- 4H-SiC, oxygen–hydrogen complex (Oᵢ–Hᵢ), net spin 1 μB at charge 0 and 0 μB at charge -1, in a metastable form at charge -1: DD-r2SCAN (remark: one charge is never the lowest (negative U); such values missed their lab check) vertical photoionization energy (electron release from charge -1) 0.93 eV, vertical emission energy if radiative (hole capture at charge -1) 2.57 eV
- m-HfO₂, vacancy–nitrogen complex (V_O–N_O), on the O site with 4 Hf neighbours at a mean 2.20 Å and the O site with 4 Hf neighbours at a mean 2.20 Å, net spin 0 μB at charge -1 and 1 μB at charge -2, in a metastable form at charge -2: HSE06 (remark: the pair isn't bound at some charges; such energies were too low in their lab check) vertical photoionization energy (electron release from charge -2) 0.84 eV
- ordered Hf₀.₅Zr₀.₅O₂ in Pc, #7, zirconium-site aluminum (Al_Zr), net spin 2 μB at charge +1 and 1 μB at charge 0: DD-r2SCAN (remark: the same atoms are lower as another defect; the host also self-traps holes; such values missed their lab check) vertical photoionization energy (hole release from charge +1) 2.32 eV
- beta-Ga2O3 in C2/m, Be on Ga's site, on the Ga site with 4 O neighbours at a mean 1.84 Å, net spin 2 μB at charge +1 and 1 μB at charge 0: r2SCAN (remark: the same atoms are lower as another defect; one charge would lose its carrier to a band; the host also self-traps holes; such energies were too low in their lab check) vertical photoionization energy (hole release from charge +1) 0.63 eV